DFT results

r2SCAN+rVV10 predicts that an O atom (bonded to C and Ru, and to Ru of the surface; O-C 1.29 Å, O-Ru 2.12 Å, O-surface Ru 2.30 Å; one of 2 alike) of intact adsorbed Ru(acac)3 on clean Ru(0001) surface (coverage 0.63 per nm²) (remark: partly dissociated, with a bond stretched by over 18%) has a height z (z = 0 at the top heavy atom of the adsorbate-free surface) of 2.2 angstrom.
DD-r2SCAN gives an Ag substitutional on Zr in monoclinic zirconia (net spin 1 μB at charge 0 and 0 μB at charge -1) (remark: one charge is never the lowest (negative U); the same atoms are lower as another defect) a ΔQ (0/-1) of 2.77 amu^½ Å and a largest atomic displacement between the 0 and -1 charge states of 0.18 angstrom.
r2SCAN on HSE06 geometries predicts that a W substitutional on Hf complexed with an Al substitutional on Zr in ordered Hf0.5Zr0.5O2 (Pc, #7) (polar orthorhombic phase, Hf and Zr in alternate (001) planes, charge -1, spin 1, about C1 symmetry, nucleus: Zr with 7 O at 2.04 to 2.28 Å, 3.46 Å from the atom with the most spin) (remark: hardly checked against measurements for such a metal; the isotropic part lacks core polarization; in a test radical the isotropic part was over 25% off the all-electron value) has a ⁹¹Zr anisotropic hyperfine coupling constant b (A∥ = a + 2b) of -0.31 MHz.
HISS predicts that an O vacancy with added S near the interface of orthorhombic Hf0.5Zr0.5O2(100) on amorphous SiO2 (0.3 Å into the orthorhombic Hf0.5Zr0.5O2 from interface 1) (remark: one site in one model; the passivant doesn't stay bonded at the defect; the defect moves or rebonds away from this site; includes a wider rearrangement of the stack; its depth differs with its charge; the same calculation in HSE06 missed its lab check) has an E(+5/+4) − Ev, orthorhombic Hf0.5Zr0.5O2 of 2.32 eV.
detailed balance with unit sticking on optB88-vdW//rev-vdW-DF2 gives PH3(ads) on NiAl(100) with Al termination (remark: the same calculation in rev-vdW-DF2 missed its lab check on binding energies) a log10(kd/s⁻¹) for desorption at 200 °C of 6.7, a log10(kd/s⁻¹) for desorption at 300 °C of 8.1 and a log10(kd/s⁻¹) for desorption at 400 °C of 9.1.
PBEsol on HSE06 geometries predicts that a C substitutional on B complexed with a C substitutional on B in BN (boron nitride) (F-43m, #216) (charge +1, spin 1/2, about Cs symmetry, nucleus: N with 1 C at 1.45 Å and 3 B at 1.57 to 1.60 Å, 1.45 Å from the atom with the most spin) has an isotropic hyperfine parameter A_iso of ¹⁴N of -4.02 MHz, a dipolar hyperfine coupling T of ¹⁴N (A∥ = A_iso + 2T) of 1.17 MHz, a ¹⁴N nuclear quadrupole coupling constant of 2.29 MHz and an integrated spin magnetization in the atom's Voronoi volume of 0.016 electrons.
TASK on r2SCAN geometries gives 2H-CdSe (P6₃mc) doped with Cl at 6.25% of the Se sites (1.1×10²¹ Cl per cm³) (periodic array of neutral dopants, at the undoped r2SCAN+rVV10 lattice, no spin-orbit coupling) (remark: not checked against measurements) a rigid-band Fermi level above the CBM of the pristine host at the same electron density of 1.351 eV and a g(EF) of the undoped host in the rigid-band model at equal electron concentration of 2.2e+21 per eV per cm³.
HSE06 on r2SCAN+rVV10 geometries gives rocksalt-structured AlN with 16.7% of its cation sites taken by Be and 16.7% by Ge (stress-free, one quasi-random Al32Be8Ge8N48 cell) (remark: the same calculation in r2SCAN+rVV10 missed its lab check) a ΔE vs. wurtzite (B4) of 493.6 meV per formula unit.
PBE0-D3(BJ)//ωB97X-D3(BJ) predicts that the product complex of the gas-phase ligand exchange Pt(CH3)3Cp + Al(CH3)3 → Pt(CH3)4 + Al(CH3)2Cp (singlet) (remark: not checked against measurements) has a relative enthalpy ΔH at 298 K (isolated reactants taken as zero) of -32.4 kJ/mol.
RPBE//r2SCAN+rVV10 predicts that the etch step *OH + *OH → *O + H2O(g) (H2O forming from OH and a neighbouring OH; once the site has reacted with 2 HCl) on bare rutile SnO2(110) (1.29 nm² cell) (remark: not checked against measurements; a better way to the gas may need less; sensitive to the slab's thickness) has an E_des of the gaseous product of 1.15 eV.
transition-state theory on r2SCAN+rVV10 predicts that a single Ga adatom on Ir(100) (remark: this method missed its lab check on barriers; the prefactor is assumed, and may be tenfold off) has a rate per path of the adatom exchange mechanism with a surface-layer atom at 25 °C of 5.6e-13 s⁻¹, a rate per path of the adatom exchange mechanism with a surface-layer atom at 100 °C of 6.1e-08 s⁻¹, a rate per path of the adatom exchange mechanism with a surface-layer atom at 250 °C of 0.034 s⁻¹ and a rate per path of the adatom exchange mechanism with a surface-layer atom at 400 °C of 52 s⁻¹.
r2SCAN+rVV10 predicts that the band of the skeletal bend at CH bonded to two C and Rh (the 2nd highest in wavenumber of 3 such; 2 modes per cell) at the reacting site before the step C5H5* + H* → CpH (earlier: CpH dissociates at a bond to H) on clean Rh(111) surface (1.0 nm² cell) (remark: not checked against measurements) has an infrared intensity per cell for polarization perpendicular to the surface of 0.0 km/mol.
r2SCAN ΔSCF on r2SCAN+rVV10 geometries predicts that a Cl atom (in ClH2Si; bonded to Si, and to Al of the surface) of reacted SiH2Cl2 (split into ClH2Si (on Al and F) and Cl (on Al)) on (0001)-oriented AlN with three-quarters of a monolayer of fluorine atoms, referenced to the topmost aluminum layer (coverage 1.00 per nm²) (remark: its lab check passed, but had no case like this; the slab has an unscreened polarization field; the slab's own field lowers the top's lines by roughly 0.55 eV against the substrate's; other products may be lower) has a Cl 2p3/2 core-level binding energy (CLBE, from the surface's pre-adsorption vacuum level, aligned to one measured peak) of 207.11 eV.
harmonic transition-state theory on rev-vdW-DF2 predicts that the dissociation of adsorbed AlH(CH3)2 into adsorbed Al(CH3)2 and H on Al/Ir-terminated IrAl(110) with 9.8 preadsorbed F atoms per nm² (1.02 nm² cell) (remark: this method missed its lab check on clean surfaces' barriers; the surface itself rearranges; the layer rearranges into a higher form than its reference, and a lower one may exist; an adsorbed state may be short-lived; it may split as it lands; the layer has a lower arrangement that the search missed; the saddle has no imaginary mode on a rigid slab; the search may have missed a lower arrangement of the layer; may include a further rebuilding of the surface) has a log10 of the forward rate constant in s⁻¹ at 200 °C of 10.2, a log10 of the forward rate constant in s⁻¹ at 300 °C of 10.7 and a log10 of the forward rate constant in s⁻¹ at 400 °C of 11.0.
r2SCAN ΔSCF gives an O atom (bonded to 1 Si at 1.66 Å and 1 Ta at 1.92 Å with an angle of 141°; 2.7 Å from the defect's centre; 2.2 Å into the amorphous SiO2 from the electrode's outer plane) at interstitial N (2.0 Å into the amorphous SiO2 from the electrode's outer plane) in a stack of amorphous SiO2 film with TaN(001) top and bottom electrodes and 4.0 × 10¹⁴ cm⁻² of extra oxygen (remark: atoms' shifts narrowly missed their lab check; one small model of the interface; atoms move off their sites) a defect-induced shift in the O 1s binding energy of the same atom of -1.86 eV.
DFT-r2SCAN predicts that Cd on Ga's site next to P on N's site in wurtzite GaN (P63mc) (in its lowest form at each charge) (remark: the pair may not be bound; not checked against measurements) has a relaxation volume (charge state -1, electron reservoir at the VBM) of 22.3 Å3, a defect relaxation volume in charge state -1 at EF = E_CBM of 16.6 Å3, a strain derivative of the defect formation energy, dE_f/dε, for biaxial tension in the (001) plane, q = -1, EF at the VBM of -429 meV/% and a strain derivative of the defect formation energy under uniaxial tension along [100], charge state -1, Fermi level at the VBM of -145 meV/%.
LAK on r2SCAN geometries gives an In atom (bonded to 5 O; 2.74 Å from the defect) at interstitial H (charge +1; as a hydroxyl; nearest metals Zn at 2.5 Å, Zn at 2.5 Å, In at 2.7 Å, In at 3.0 Å and In at 3.0 Å) in amorphous In-Zn oxide (In:Zn = 1:1) (remark: such values missed their lab check, which had only other elements; a learned potential made the glass) a quadrupole coupling constant C_Q of ¹¹⁵In of 260 MHz.
optB88-vdW on rev-vdW-DF2 geometries predicts that an ordered monolayer of the alcohol C12H26O (R-OH → RO* + ½ H2, R = dodecyl) on bare TiN(100) surface (3.74 molecules per nm², 1 per cell) (remark: not checked against measurements) has a grafting energy per molecule from the vapour onto the ungrafted surface (favourable when negative) of -2.77 eV.
DFT-HSE06 predicts that an N vacancy near the interface of SiO2 on Si3N4 (model 2) (4.9 Å into the amorphous Si3N4 from interface 2, at a site bonded to 3 Si) (remark: one site in one model; a metastable level; the glass itself may hold the carrier; not converged with the cell's size; this method missed its lab check; includes rebonding) has a vertical transition level relative to the a-Si3N4 valence band maximum, q = -2 → -1 of 2.13 eV, a relaxation energy after the vertical transition from charge -2 to -1 of 2.01 eV and a ΔQ (-1/-2) of 9.9 amu^½ Å.
DFT-r2SCAN gives an O atom (bonded to 3 In and 1 Zn; to 4 In without the defect; 2.65 Å from the defect) at an O vacancy holding one H (charge -1; as H on metal; the missing O was bonded to 2 In and 2 Zn; nearest metals Zn at 1.7 Å, Zn at 2.0 Å, In at 2.3 Å, In at 2.4 Å and Ga at 3.5 Å) in amorphous In-Ga-Zn-O (In:Ga:Zn = 5:1:3) (remark: not checked against measurements; a learned potential made the glass; it may ionize in a larger cell; metals trap two of the electrons, and in HSE06 such forms are almost never as stable as charge +1; without the cell's charged background, about 0.2 eV higher per unit of positive charge; with the core hole its sign may differ) an O 1s binding energy shift without final-state effects, relative to the O average in the defect-free film of 0.04 eV and a defect-induced initial-state shift in the O 1s binding energy of the same atom of 0.01 eV.
RPBE on r2SCAN geometries gives Ir diffusion by exchange with a vacancy in RhSi (rhodium silicide) (Pnma, #62) (starting from Ir on Si's site and a vacancy of Si, whose lowest pair has Ir moved to Rh's site, axes b < a < c) (remark: not checked against measurements; activation energies built on it missed their lab check) a migration energy along [010] of 0.83 eV, an upper bound on the migration barrier for three-dimensional diffusion of 1.62 eV and an energy of the highest solute–vacancy exchange transition state above the lowest-energy solute–vacancy pair of 0.83 eV.
rev-vdW-DF2 predicts that CH2CHCCH(ads) on Ni2Al3(10-11) with Al termination has a change in zero-point energy upon adsorption of 0.02 eV, a total net Bader charge summed over the adsorbate atoms of -2.99 e, a ΔΦ upon adsorption (1 adsorbate per 1.21 nm²) of 0.01 eV and an upper end of the adsorbate's harmonic vibrational spectrum of 2990 1/cm.
r2SCAN+rVV10 gives polar orthorhombic (Pca21) ZrO2 with N on 3.12% of the anion sites and compensating vacancies on 1.56% of the O sites ((111) film at 0% biaxial strain, Zr32O61N2 cell, uniform polarization reversal with the polar and spacer layers swapping roles) a mean anion–cation relative displacement of 0.548 angstrom and an average effective charge carried by an anion during switching of -2.00 e.
r2SCAN ΔSCF on r2SCAN+rVV10 geometries predicts that a C atom (in C4H10Al; bonded to 2 H, C and Al, and to Ga of the surface) of reacted AlEt3 (split into C4H10Al (on Ga and O) and C2H5 (on Ga)) on bare β-Ga2O3(010) (coverage 0.73 per nm²) (remark: its lab check passed, but had no case like this; the surface is metastable, as it has a lower form; other products may be lower) has a C 1s core-level binding energy (CLBE, from the surface's pre-adsorption vacuum level, aligned to one measured peak) of 290.60 eV.
r2SCAN ΔSCF gives a Ga atom (with a share of the trapped electrons; neighbours O at 1.94, 2.04 and 2.04 Å; H at 1.73 Å; nearest metal In at 2.66 Å; 1.53 Å from the defect) at an O vacancy holding one H (charge -1; as H on metal; the missing O was bonded to 1 In, 1 Ga and 1 Zn; nearest metals Ga at 1.5 Å, In at 1.9 Å, Zn at 2.4 Å, Ga at 3.4 Å and Ga at 3.6 Å) in amorphous In-Ga-Zn oxide (In:Ga:Zn = 2:1:1) (remark: not checked against measurements; a learned potential made the glass; it may ionize in a larger cell; metals trap two of the electrons, and in HSE06 such forms are almost never as stable as charge +1; without the cell's charged background, about 0.2 eV higher per unit of positive charge) a Ga 2p XPS binding energy shift vs. the mean over Ga atoms in the defect-free film of -0.44 eV.
ωB97M-V/SMD//B3LYP-D4 predicts that the fourth intermediate in the aqueous cleavage of the Si-N bond of Si(NH2)F2-N(SiH3)2 (a cluster model of silicon nitride) by HF with HCl (3 further explicit waters, etchant at 1 mol/L, its parts already together, associative path; at this point: adduct) has a Wiberg bond order (WBO) of the silicon–nitrogen bond to the leaving group of 0.46, an IAO-derived charge of the silicon center of 1.91 e, an IAO-derived partial atomic charge on the N being displaced of -1.08 e and a Wiberg bond index of the newly formed Si–O bond of 0.56.
DFT-r2SCAN gives an In atom (bonded to 5 O; to 6 O without the defect; 2.55 Å from the defect) at an O vacancy (charge +2; the missing O was bonded to 3 In and 2 Zn; nearest metals In at 2.3 Å, Zn at 2.5 Å, In at 2.5 Å, Zn at 2.5 Å and In at 2.6 Å) in amorphous In-Ga-Zn-O (In:Ga:Zn = 4:1:1) (remark: not checked against measurements; a learned potential made the glass; includes a lasting rearrangement of the glass; without the cell's charged background, about 0.2 eV higher per unit of positive charge; with the core hole its sign may differ) an In 1s binding energy shift without final-state effects, relative to the In average in the defect-free film of 0.48 eV and a defect-induced initial-state shift in the In 1s binding energy of the same atom of 0.49 eV.
harmonic transition-state theory on optB88-vdW//rev-vdW-DF2 gives the reaction RuF5* → RuF4* + F* on Al-terminated RuAl(100) precovered with 14.9 H per nm² (1.07 nm² cell) (remark: the same calculation in rev-vdW-DF2 missed its lab check on clean surfaces' barriers; the layer rearranges into a higher form than its reference, and a lower one may exist; may be too fast, as any rise to the separated fragments isn't counted) a log10 of the forward rate constant in s⁻¹ at 200 °C of 6.9, a log10 of the forward rate constant in s⁻¹ at 300 °C of 8.1 and a log10 of the forward rate constant in s⁻¹ at 400 °C of 8.9.
r2SCAN+rVV10 gives silicon (110), monolayer hydrogen-terminated (one H per top Si atom), after 7.2 H per nm² are replaced by iodine (1.25 nm² cell) (remark: a rebuilt layer, which a real surface needn't reach; this method missed its lab check on level shifts) a vacuum level shift relative to the unmodified surface, referenced to the electrostatic potential deep in the slab of 0.53 eV.
DFT-r2SCAN predicts that an H atom (neighbours In at 1.74 Å (which has 4 O); nearest O at 2.63 and 3.11 Å; H at 1.71 Å) at two interstitial H from a split H2 (charge 0; as one H on metal and a hydroxyl; the metals nearest to either H are In at 1.7 Å, Zn at 2.4 Å, Zn at 2.4 Å, In at 2.8 Å and Zn at 3.4 Å) in reduced-density amorphous InGaZnO4 (ρ = 4.75 g cm⁻³) (remark: such values missed their lab check, which had only other elements; a learned potential made the glass; the structure isn't a minimum in HSE06) has a ²H QCC (C_Q) of 0.059 MHz and an asymmetry parameter η of the electric field gradient tensor of 0.14.
r2SCAN+rVV10 predicts that atomic boron (one atom) on free-standing pristine ML 1H-MoS2 (remark: r2SCAN+rVV10 missed the one such barrier measured; the top may be in a higher spin state; the top is a crossing of two spin states, not a saddle) has an energy at the translocation transition state referenced to the gas-phase atom of -2.02 eV.
r2SCAN-D4/SMD//B3LYP-D4 gives the Si-C bond-breaking step in the aqueous etch of Si(OH)F2-CH3 (low-k organosilicate glass cluster model) by two HF (3 further explicit waters, etchant at 1 mol/L, its parts already together, an alternative to the lowest path found, associative path) (remark: this method missed its lab check) a maximum Gibbs energy rise from the reactants or any minimum to a later transition state at 25 °C of 129.9 kJ/mol.